amorphous ZrO2 MIM capacitor with Pt(111) electrodes, model's 4 Zr atoms bonded to six O and one Pt in the amorphous ZrO2 in a stack by PBEsol on r2SCAN geometries (remark: atoms' shifts narrowly missed their lab check; one small model of the interface; the shift's zero is unsure by a few tenths of an eV) → site-averaged initial-state Zr 3d XPS shift relative to the mean line 3 to 5.5 Å away from the metal in amorphous ZrO2 0.07 eV, minimum initial-state ΔE_B(Zr 3d) relative to the mean E_B at 3–5.5 Å from the metal in amorphous ZrO2 -0.23 eV, highest Zr 3d binding energy shift without final-state screening, with zero at the mean line in amorphous ZrO2 at a distance of 3 to 5.5 Å from the metal 0.52 eV
polar orthorhombic (Pca21) ZrO2 with Ce on 6.25% of the cation sites, (001) film at +2% biaxial strain, one quasi-random Zr30Ce2O64 cell, single domain, axis 1 the long one and 3 along the polarization as counted from fluorite by PBEsol (remark: not checked against measurements) → elastic constant C44 75 GPa, elastic constant C55 61 GPa, elastic constant C66 91 GPa
reaction MoCp2Cl2* + Al(CH3)2* → MoCp2Cl* + Al(CH3)2Cl* on Mo(110) by r2SCAN+rVV10//rev-vdW-DF2 (remark: this method puts whole depositions too far uphill) → ΔE_r (each adsorbed species calculated separately) -3.05 eV
rubidium silver selenide RbAg5Se3 (P4/nbm), r2SCAN structure by r2SCAN + Boltzmann transport with a constant mean free path (remark: this method missed its lab check; its Fermi surface is small, so slight doping could change this greatly; the bands' parts of the mean Hall coefficient nearly cancel, so unequal scattering could change even its sign; so anisotropic that a polycrystal's value can lie far from the mean) → effective carrier density derived from the magnitude of the averaged Hall coefficient at 295 K 0.0588 ×10²² cm⁻³, 295 K Hall mobility per nm of MFP 2.33 cm² V⁻¹ s⁻¹
otherwise hydrogen-covered silicon (111) face, band of the antisymmetric Ge-H stretch of GeH3 bonded to Si (2 modes per cell) at the reacting site after the step GeH4(g) → GeH3* + H* (at two neighbouring top atoms (bare Si and bare Si)), 1.2 nm² cell by PBEsol (remark: the product may have lower forms) → ω_harm (intensity-weighted mean) 2086 1/cm
gaseous Co(SiH3)(CO)2⁺, rearranged, cation of: dicarbonyl(silyl)cobalt by ωB97M-V//ωB97X-D3(BJ) → spin multiplicity of the ground state 2
CuAl2 (I4/mcm), free-standing 1.91 nm diameter [001] nanowire, 96 atoms per repeat, as Al64Cu32 by RPBE on rescaled r2SCAN geometries (remark: not checked against measurements) → per-atom excess energy E_exc vs. bulk (0 K) 0.228 eV atom⁻¹, surface excess energy based on nominal area at 0 K 1.17 J/m²
lanthanum-doped Hf0.5Zr0.5O2 in the polar Pca2_1 phase, La on 6.25% of cation sites with compensating V_O on 1.56% of O sites, clamped to the polar phase's (111) plane at +1% biaxial strain, in its own lowest orientation, one quasi-random Hf15Zr15La2O63 cell by HSE06 on r2SCAN+rVV10 geometries (remark: not checked against measurements) → relative energy with respect to the ferroelectric Pca2_1 film 0.0 meV per formula unit
(001) face of bare monoclinic WO3, ordered monolayer of the thiol C12H10S (R-SH → RS* + H*, R = biphenyl-4-yl, H* on a surface anion), 1.84 molecules per nm², 1 per cell by r2SCAN+rVV10 on rev-vdW-DF2 geometries (remark: not checked against measurements; protons moved, so the layer isn't quite the equation's product) → ΔE_rxn per molecule (vs uncoated surface + gas, negative if favourable) -1.39 eV
amorphous In-Ga-O with In:Ga = 1:5, Ga atom (neighbours O at 1.90, 1.92, 1.97 and 2.01 Å; nearest metal Ga at 2.90 Å; 1.92 Å from the defect) with the most spin in its sphere at an O vacancy (charge +1; the missing O was bonded to 3 Ga; nearest metals Ga at 1.7 Å, Ga at 1.9 Å, Ga at 2.2 Å, Ga at 3.4 Å and Ga at 3.5 Å) by r²SCAN (remark: not checked against measurements; a learned potential made the glass; this method's Ga and In couplings were 30 to 70% too small in two measured radicals; the isotropic part lacks core polarization; this form is never the stable one in HSE06) → ⁶⁹Ga Fermi-contact hyperfine constant 1279 MHz, ⁶⁹Ga hyperfine tensor principal component with the smallest absolute value 1225 MHz, intermediate-magnitude principal component of the gallium-69 hyperfine interaction 1227 MHz, ⁶⁹Ga hyperfine principal value (largest in magnitude) 1386 MHz
Mg(CF3)⁺ formation from gas-phase Mg(CF3)Cl (e⁻ + Mg(CF3)Cl → Mg(CF3)⁺ + Cl + 2e⁻) by PBE0-D3(BJ)//ωB97X-D3(BJ) (remark: not checked against measurements) → reaction threshold energy from thermochemistry at 0 K 12.16 eV
stack of amorphous Al2O3 on ZnO(11-20), interface 2 by HSE06 (remark: one small model of the interface; this method missed its lab check) → valence-band offset between ZnO and amorphous Al2O3, positive when the ZnO VBM is higher 0.61 eV, conduction band minimum of amorphous Al2O3 relative to the ZnO conduction band minimum 2.31 eV
bare tetragonal SrTiO3(001), SrO-ended, surface Ti atom (bonded to 6 O; 1.9 Å below the surface's top heavy atom; one of 8 alike) by r2SCAN ΔSCF on r2SCAN+rVV10 geometries (remark: its lab check passed, but had no case like this; the real surface's full reconstruction is left out; its calibration, in a metal, may not carry over; less sure for a transition metal in a compound) → Ti 2p3/2 photoelectron peak position on a vacuum-referenced binding-energy scale calibrated with one experimental line 459.58 eV
the gas-phase ligand exchange SiCl4 + Al(CH3)3 → SiCl3CH3 + Al(CH3)2Cl by r2SCAN-D4//ωB97X-D3(BJ) (remark: not checked against measurements) → 298 K reaction enthalpy -105.4 kJ/mol
aqueous SiF3-OSi(OH)3 + HF reaction (Si–O cleavage, SiO2 cluster model), 3 further explicit waters, etchant at 1 mol/L, associative path by ωB97M-V/SMD//B3LYP-D4 (remark: this method missed its lab check) → Gibbs free energy of the reactant complex relative to the separated reactants at 25 °C 18.9 kJ/mol, free energy of TS1 (Si–F formation with H transfer) relative to the isolated reactants at 25 °C 24.3 kJ/mol, relative free energy ΔG of the adduct IM1 at 25 °C (separated reactants taken as zero) -8.0 kJ/mol, free energy of the Si–O bond-forming/H-transfer transition state TS2 at 25 °C relative to the reactants at infinite separation 19.2 kJ/mol, ΔG(IM2) relative to isolated reactants (adduct, T = 25 °C) 12.4 kJ/mol, Gibbs free energy of the third intermediate (adduct) relative to the separated reactants at 25 °C -7.8 kJ/mol
Pbcn-phase HfO2 supercell with substitutional doping of 3.12 Ta per 100 cations and 1.56 N per 100 anions, stress-free, one quasi-random Hf31TaO63N cell by r2SCAN+rVV10 → effective number of nearest neighbors of N 2.5, mean bond length at N sites 1.993 angstrom
Si–O bond cleavage by aqueous HF2⁻ at SiF2-O in the SiF2O(SiH2O) ring (a cluster model of strained SiO2), 3 further explicit waters, etchant at 1 mol/L, associative path by PBE0-D3(BJ)/SMD//B3LYP-D4 (remark: this method missed its lab check) → Gibbs free energy of the reactant complex relative to the separated reactants at 25 °C 29.7 kJ/mol, relative free energy ΔG of the adduct IM1 at 25 °C (separated reactants taken as zero) -38.4 kJ/mol, G(TS2, 2 H transfers) − G(separated reactants) at 25 °C -36.7 kJ/mol, ΔG(IM2) relative to isolated reactants (adduct, T = 25 °C) -53.8 kJ/mol, Gibbs energy of the third transition state relative to the separated reactants (Si-F forms, Si-O breaks and 4 H transfers, 25 °C) -11.1 kJ/mol, Gibbs free energy change from the separated reactants to the product complex at 25 °C -134.7 kJ/mol
face-centered cubic Cu(110) with one adsorbed H atom in each surface cell, 108 Å² surface cell by r²SCAN → mean length of the Cu–H bonds joining the added atoms to the substrate 1.63 angstrom
isolated Ni atom on a suspended pristine 1T-PtS2 monolayer by HSE06+rVV10 on r2SCAN+rVV10 geometries (remark: the same calculation in r2SCAN+rVV10 missed its lab check; may not be converged) → energy at the penetration transition state, referenced to the free atom 0.07 eV
one Ar atom on free-standing graphene with a divacancy whose 4 rim atoms are replaced by N, in its physisorption well by r2SCAN+rVV10 → d_⊥ from the sheet midplane 2.83 angstrom, distance to the centre of the defect measured parallel to the sheet 0.42 angstrom, q_Bader(Ar) 0.00 e, minimum interatomic distance d_min between guest argon and the sheet's nitrogen 3.41 angstrom, minimum interatomic distance d_min between guest argon and the sheet's carbon 3.66 angstrom, largest sheet-atom displacement 0.01 angstrom
elementary step H2O(ad) → OH(ad) + H(ad) on acac-modified Ru(10-15) (ligand density 1.8 nm⁻²), 1.69 nm² cell, acac: acetylacetonate by optB88-vdW//rev-vdW-DF2 (remark: the same calculation in rev-vdW-DF2 missed its lab check on clean surfaces' barriers; the barrier may be far too high, as the path may not begin at the reactant's lowest pose; any barrier to entering the layer is left out) → TS energy vs. gas-phase reactant -0.09 eV
bare (100) face of TiN, reaction Ru(tmm)(CO)3 → Ru(tmm)(CO)2* + CO* (Ru(tmm)(CO)3 = tricarbonyl(trimethylenemethane)ruthenium) at a full inhibitor layer of trichloro(propyl)silane (bound by Si(nPr)Cl3 → SiC3H7Cl2* + Cl*; 1.7 per nm²), 1.78 nm² cell, gas at 10 Pa by transition-state theory on optB88-vdW//r2SCAN+rVV10 (remark: not checked against measurements; from a constrained structure, not a true saddle; the product can fall back, so it assumes a further step that takes 1 s; with estimated vibrations) → log10 of net reaction events per site per second at 150 °C, disregarding competing reactions -6.4, log10 of net reaction events per site per second at 250 °C, disregarding competing reactions -7.5, log10 of net reaction events per site per second at 350 °C, disregarding competing reactions -8.5
substitutional N on one Al site 5.7 Å below the Al-terminated NiAl(100) surface, N relaxes off the site by RPBE on rescaled rev-vdW-DF2 geometries (remark: the same calculation in rev-vdW-DF2 missed its lab check on pure metals; the clean slab may be magnetic; run without spin, though it may be magnetic) → E_form(N_Al) with respect to NH3(g) − 3/2 H2(g) and solid Al 4.54 eV
dissociation of BHN(C(CH3)(NCH3))(CH3)* into BN(C(CH3)(NCH3))(CH3)* and H* on Co(0001) by harmonic transition-state theory on optB88-vdW//rev-vdW-DF2 (remark: the same calculation in rev-vdW-DF2 missed its lab check on barriers) → base-10 logarithm of the per-site reverse rate constant in s⁻¹ at 300 °C and unit coverages 8.1
polar orthorhombic (Pca21) ZrO2 with Ti on 3.12% of the cation sites, stress-free, one quasi-random Zr31TiO64 cell, lowest unconstrained path found for polarization reversal in 32 formula units by HSE06 on r2SCAN+rVV10 geometries → calculated bandgap (at the transition state) 5.02 eV
gaseous AlF(OH), name: fluoro(hydroxo)aluminium by ωB97M-V without VV10//ωB97X-D3(BJ) (remark: not checked against measurements) → static electronic polarizability (α_xx + α_yy + α_zz)/3 5.69 Å3
amorphous InGaZnO4 (cooled at 270 K/ps), O atom (bonded to 2 In and 1 Ga; 3.84 Å from the defect) at an O vacancy holding one H (charge +1; as H on metal; the missing O was bonded to 2 In and 2 Zn; nearest metals In at 1.9 Å, In at 2.4 Å, Zn at 2.8 Å, Zn at 2.8 Å and Zn at 3.0 Å) by LAK on r2SCAN geometries (remark: such values missed their lab check; a learned potential made the glass) → ¹⁷O QCC (C_Q) 4.01 MHz
hydroxylated (-111) face of monoclinic-phase HfO2 with singly coordinated OH at 2.3 nm⁻² and bridging OH at 2.3 nm⁻², band of the bend of OH bonded to two Hf (the highest in wavenumber of 5 such; one mode per cell) at the reacting site after the step O-H* + HfBr4 → O-HfBr3* + HBr, 1.3 nm² cell by PBEsol (remark: such values missed their lab check in r2SCAN+rVV10; the product may have lower forms) → harmonic vibrational wavenumber ν̃ 1155 1/cm
F on O's site in amorphous In-Zn oxide (In:Zn = 2:1), at an O site originally bonded to Zn at 1.89 Å, Zn at 1.98 Å, In at 2.15 Å, In at 2.18 Å, Fermi level at the conduction band minimum, against ½F2 and ½O2 by r²SCAN (remark: a learned potential made the glass; not checked against measurements; one site in one model; in a larger cell the conduction band may take its electrons) → formation energy at charge -1 1.29 eV
gas-phase reaction Ga(OtBu)3 + NH3 → Ga(NH2)(OtBu)2 + tBuOH by PBE0-D3(BJ) (remark: not checked against measurements) → ΔH_298K for the reaction 24.1 kJ/mol, ΔrS(298 K, 1 bar) 55 J/(mol K)
H_i in a-In-Ga-Zn-O (In:Ga:Zn = 2:1:1), mean over O sites bonded to 2 In + 1 Zn by r²SCAN (remark: a learned potential made the glass; not checked against measurements) → energy relative to the average O site, charge +1 -0.29 eV
calcium and zirconium co-doped GaN, rocksalt phase, at 25% and 25% of the cation sites, respectively, stress-free, one quasi-random Ga24Ca12Zr12N48 cell by HSE06 on r2SCAN+rVV10 geometries (remark: not checked against measurements) → E_VBM − E_VBM(wurtzite), aligned at the anions -0.23 eV, conduction band edge position relative to the wurtzite conduction band edge, aligned at the anions -0.07 eV